DFT results

Calculations on tetrakis(dimethylamido)hafnium adsorbed on a full inhibitor layer of butyltrihydroxysilane (bound by Si(nBu)(OH)3 + OH* → SiC4H11O3* + H2O; 4.2 per nm²), less one molecule per cell, on amorphous HfO2 surface bearing 6.7 OH groups per nm² (1.19 nm² cell, gas at 10 Pa) with transition-state theory on r²SCAN+rVV10 (remark: not checked against measurements; one patch of a glass that a learned potential made; the reference layer relaxed to a lower form; with estimated vibrations) yield a log10(equilibrium coverage) of the molecularly adsorbed species at 250 °C, as a fraction of sites and with reactions neglected of -6.6.

With transition-state theory on rev-vdW-DF2//r²SCAN+rVV10, we obtain for bis(ethylcyclopentadienyl)ruthenium adsorbed on a full inhibitor layer of (3-aminopropyl)triethoxysilane (bound by APTES + H* → SiC7H18NO2* + C2H6O; 0.7 per nm²) on methylated amorphous SiO2 (a model of SiOCH), with 2.8 Si-CH3 and 1.4 OH per nm² (1.45 nm² cell, gas at 10 Pa) (remark: not checked against measurements; one patch of a glass that a learned potential made; the slab may have a lower form; with estimated vibrations) a log10(equilibrium coverage) of the molecularly adsorbed species at 250 °C, as a fraction of sites and with reactions neglected of -7.9.

Calculations on tricarbonyl(cycloheptatriene)molybdenum adsorbed on a full inhibitor layer of acetylacetone (enol) (bound by Hacac → C5H7O2* + ½ H2; 3.4 per nm²), less one molecule per cell, on bare TiN(100) (1.78 nm² cell, gas at 10 Pa) with transition-state theory on optB88-vdW//r²SCAN+rVV10 (remark: not checked against measurements; with estimated vibrations) yield a log10(equilibrium coverage) of the molecularly adsorbed species at 250 °C, as a fraction of sites and with reactions neglected of -9.3.

With transition-state theory on r²SCAN+rVV10, we obtain for Hf(NO3)4 adsorbed on a full inhibitor layer of butanethiol (bound by BuSH → C4H9S* + ½ H2; 6.1 per nm²) on bare W(110) surface (1.48 nm² cell, gas at 10 Pa) (remark: not checked against measurements; the adsorbed precursor is ionized, so this holds only at about one per cell; with estimated vibrations) a log10(equilibrium coverage) of the molecularly adsorbed species at 250 °C, as a fraction of sites and with reactions neglected of -6.5.